RPBE predicts that AuAl (P21/m) (remark: not checked against measurements) has a ballistic conductance per area (across the (001) plane) of 0.648 ×10¹⁵ S/m², a ballistic conductance per area (across the (100) plane) of 0.418 ×10¹⁵ S/m², a ballistic conductance per area (across the (010) plane) of 0.487 ×10¹⁵ S/m², a ballistic conductance per area (across the (110) plane) of 0.499 ×10¹⁵ S/m², a ballistic conductance per area (across the (101) plane) of 0.570 ×10¹⁵ S/m² and a ballistic conductance per area (across the (011) plane) of 0.552 ×10¹⁵ S/m². rev-vdW-DF2//r²SCAN+rVV10 predicts that the ligand transfer F* + BCl3 → Cl* + BFCl2, which hands Cl to a top Zr atom (originally bonded to 5 F and 3 O; already with 2 Cl in place of as many F) on fluorinated (-111)-oriented slab of monoclinic ZrO2 with 18.0 × 10¹⁴ fluorine atoms per cm² (1.33 nm² cell) (remark: r2SCAN+rVV10 missed its lab check on barriers; a surface atom is also pulled from its site; the starting surface has a lower form; the surface is metastable, as it has a lower form) has an activation barrier (from the adsorbed state) of 0.80 eV, a transition-state energy (relative to the separated reactants) of 0.41 eV, a reverse barrier (from the adsorbed products) of 0.74 eV and an overall barrier (largest rise from any state to a later one, desorption included) of 0.80 eV. PBE0-D3(BJ)//ωB97X-D3(BJ) gives the gas-phase DEA pathway of C2HF3 with CF2⁻ as the ionic fragment and CHF as the neutral fragment (parent molecule: trifluoroethylene) (remark: not checked against measurements) a thermochemical threshold energy at 0 K of 4.67 eV. r2SCAN predicts that the hop of a host Ta atom into an adjacent Ta vacancy in tantalum trialuminide (Al3Ta) (I4/mmm) (3.84 Å jump with fractional vector 0, -1, 0, D022 structure) (remark: not checked against measurements; another atom leaves its site on the way) has an energy barrier of 7.81 eV. transition-state theory on rev-vdW-DF2//r²SCAN+rVV10 gives the reaction Hf(OtBu)4 → Hf(OtBu)3* + OtBu* (Hf(OtBu)4 = tetrakis(tert-butoxo)hafnium) at a full inhibitor layer of bis(dimethylamino)dimethylsilane (bound by SiMe2(NMe2)2 → SiC4H12N* + C2H6N*; 1.3 per nm²) on pristine W(110) (1.48 nm² cell, gas at 10 Pa) (remark: not checked against measurements; from a constrained structure, not a true saddle; the final products' energy is unknown; the inhibitors move aside, over an unknown barrier; with estimated vibrations) a log10 of the net rate per site in s⁻¹, ignoring competing reactions (150 °C) of -38.7, a log10 of the net rate per site in s⁻¹, ignoring competing reactions (250 °C) of -32.7 and a log10 of the net rate per site in s⁻¹, ignoring competing reactions (350 °C) of -28.6. HSE06 predicts that ZrPtGa (P-62c) (r2SCAN structure) has a ballistic conductance per area (across the (0001) plane) of 0.258 ×10¹⁵ S/m², a ballistic conductance per area (across the (10-10) plane) of 0.111 ×10¹⁵ S/m², a ballistic conductance per area (across the (11-20) plane) of 0.114 ×10¹⁵ S/m² and a ballistic conductance per area (across the (10-11) plane) of 0.187 ×10¹⁵ S/m². RPBE//rev-vdW-DF2 predicts that the decomposition of the PH adsorbate to H and P adatoms on mixed Ni/Si-terminated NiSi(111) (remark: not checked against measurements) has a reaction energy (each species adsorbed separately) of -0.84 eV. HSE06 predicts that a Si vacancy defect next to a Ge vacancy defect (Vac_Si–Vac_Ge) in zinc-blende Si0.5Ge0.5 (an ordered alloy, in its lowest form at each charge) (remark: the spin is unsure; it may have changed its form; not checked against measurements) has a transition level above the valence band top at -1% strain under uniaxial stress along [110] in the most favourable orientation (-1/-2) of 0.809 eV. HSE06 at r²SCAN's lattice gives N at an interstitial site (N_i) in diamond cubic silicon (charge +1, C2v symmetry, local vibrational mode: the 2nd highest of 2) a harmonic wavenumber (64-site cell, one k-point) of 822 cm-1. LAK on r²SCAN geometries gives an O atom (bonded to 2 Ga and 2 Zn; 3.75 Å from the defect) at an O vacancy holding one H (charge -1; as H on metal; the missing O was bonded to 1 In, 1 Ga and 1 Zn; nearest metals In at 1.9 Å, Ga at 2.1 Å, Zn at 2.1 Å, Ga at 2.8 Å and Ga at 3.2 Å) in amorphous form of InGaZnO4 (remark: such values missed their lab check; a learned potential made the glass; it may ionize in a larger cell; metals trap two of the electrons, and in HSE06 such forms are almost never as stable as charge +1) a quadrupole coupling C_Q of ¹⁷O of -2.59 MHz. RPBE//rev-vdW-DF2 gives the (0 0 1) facet of dinickel silicide (Ni2Si) (Pnma) (outer planes as cut: Si/Ni/Ni/Si at depths of 0.0/0.4/1.2/1.6 Å, axes: 5.0 × 3.7 × 7.0 Å) (remark: not checked against measurements) a surface energy (at mid-range chemical potentials) of 1.71 J/m2. r²SCAN+rVV10 predicts that the reaction BH3(g) → BH2* + H* (dissociative adsorption) at two bonded surface atoms (bare Ge and bare Ge) on otherwise H-covered Ge(110) (1.36 nm² cell) (remark: not checked against measurements) has an adsorption energy before reaction (negative if bound) of -1.20 eV and a reaction energy (from the separated reactants to the product) of -1.42 eV. r²SCAN molecular dynamics gives one impact of a neutral 36 eV Ar atom on graphite cut parallel to the (0001) plane (incident along the normal, on a line that passes 0.08 Å from C at the top and 1.36 Å from C at the top, slab at 0 K, depths below the host's highest atom, negative above it) (remark: one trajectory, not a mean) a kinetic energy of the projectile (at 1 fs) of 36.03 eV, a kinetic energy of the projectile (at 5.9 fs) of 35.78 eV, a kinetic energy of the projectile (at 10.9 fs) of 33.64 eV, a kinetic energy of the projectile (at 16.2 fs) of 24.24 eV, a kinetic energy of the projectile (at 21.7 fs) of 10.12 eV and a kinetic energy of the projectile (at 24.6 fs) of 4.95 eV. PBE0-D3(BJ) predicts that the gas-phase reaction SnCl3(NMe2) → SnCl2(NMe2) + Cl has a bond dissociation enthalpy at 298 K of 316.9 kJ/mol and a reaction entropy at 298 K and 1 bar of 156 J/(mol K). rev-vdW-DF2 gives the (1 0 2) facet of iridium monosilicide (IrSi) (Pnma) (outer planes as cut: Si/Ir/Si/Si at depths of 0.0/0.3/0.4/0.7 Å, axes: 5.6 × 3.3 × 6.3 Å) (remark: not checked against measurements) a surface energy (at mid-range chemical potentials) of 2.31 J/m2, a surface energy (Si-poor limit) of 2.45 J/m2 and a surface energy (Si-rich limit) of 2.16 J/m2. r2SCAN gives an O atom (bonded to 3 In and 1 Zn; 3.14 Å from the defect) at an O vacancy (charge +2; the missing O was bonded to 2 In and 1 Ga; nearest metals Ga at 2.4 Å, In at 2.6 Å, Ga at 3.2 Å, In at 3.3 Å and Zn at 3.4 Å) in amorphous In-Ga-Zn oxide (In:Ga:Zn = 3:1:2) (remark: such values missed their lab check; a learned potential made the glass; the sign means little, as η is near 1) a quadrupole coupling C_Q of ¹⁷O of -2.97 MHz and a field-gradient asymmetry η of 0.93. HSE06 at r²SCAN's lattice gives O at an interstitial site next to a substitutional O impurity at the C site (O_i–O_C) in 4H-silicon carbide (4H polytype, charge +2, Cs symmetry, local vibrational mode: the highest of 2, an asymmetric C-O-Si stretch) a harmonic wavenumber of 1186 cm-1. HSE06 predicts that V_O–F complex near the a-SiO2/a-InGaZnO4 interface (1.3 Å into the amorphous InGaZnO4 from interface 1) (remark: one site in one model; a lower structure may be missing; not checked against measurements) has a binding energy (positive if bound) relative to interstitial F 5.1 Å into the amorphous InGaZnO4 (Fermi level at the VBM of amorphous InGaZnO4) of -1.20 eV, a binding energy (positive if bound) relative to interstitial F 5.1 Å into the amorphous InGaZnO4 (Fermi level at mid-gap of amorphous InGaZnO4) of 1.42 eV and a binding energy (positive if bound) relative to interstitial F 5.1 Å into the amorphous InGaZnO4 (Fermi level at the CBM of amorphous InGaZnO4) of 1.83 eV. PBEsol ΔSCF on r²SCAN+rVV10 geometries predicts that an F atom (in C4F5; bonded to C; F-C 1.39 Å; one of 3 alike) of reacted hexafluorobutadiene (split into F (on Ru) and C4F5 (on O and Ru)) on Ru(0001) surface with a 1/4 ML p(2×2) oxygen adlayer in hcp hollow sites (coverage 0.99 per nm²) (remark: not checked against measurements; other products may be lower) has a core-level F 1s binding-energy shift (relative to F bonded to C in gaseous C4F6, 1.35 Å from its heavy neighbour, after adding the adsorbate-free surface's work function) of -3.10 eV. RPBE//rev-vdW-DF2 predicts that the reaction MoCp(CO)2(NO)* → MoCp(CO)2* + NO* on Mo(110) precovered with 1.7 (Cp) per nm² (1.75 nm² cell) (remark: the barrier may be too high, as the path starts above the reactants' lowest state) has an energy of the transition state relative to the gas-phase reactant of -2.57 eV. r²SCAN with semicore states predicts that an In atom (bonded to 6 O at 2.11 to 2.31 Å) (the 3rd highest in coupling of 3 such) in amorphous In2O3 (defect-free, quenched sample 3) (remark: such values missed their lab check, which had only other elements; a learned potential made the glass) has a quadrupole coupling C_Q of ¹¹⁵In of -129 MHz. r2SCAN gives a regular Hf-O bond near the interface of HfO2/nitrided SiO2 on Si(001) (1.1 Å into the amorphous SiO2 from interface 2, the first interface of SiO2 with HfO2, total charge 0, reaction: Hf-O + H2O → Hf-OH + H-O) (remark: one path at one site in one model; the end is hardly a minimum; not checked against measurements) an energy of the final state relative to the neutral site alone and H2O in the gas of 1.72 eV. rev-vdW-DF2//r²SCAN+rVV10 predicts that the reaction O-H* + TiI4 → O-TiI3* + HI on SiOCH, modeled as methylated amorphous SiO2 with 2.8 Si-CH3 and 1.4 OH per nm² (1.45 nm² cell) (remark: not checked against measurements; one patch of a glass that a learned potential made; the slab may have a lower form) has a reaction energy (from the separated reactants to the adsorbed products) of -0.62 eV, a reaction energy (from the separated reactants to the separated products) of -0.43 eV and a desorption energy of the gaseous product of 0.19 eV. LAK on r²SCAN geometries predicts that an O atom (bonded to 2 In and 2 Zn at 2.07 to 2.24 Å) in amorphous In-Zn oxide (In:Zn = 1:3) (defect-free, quenched sample 2) (remark: such values missed their lab check; a learned potential made the glass) has a quadrupole coupling C_Q of ¹⁷O of -1.70 MHz.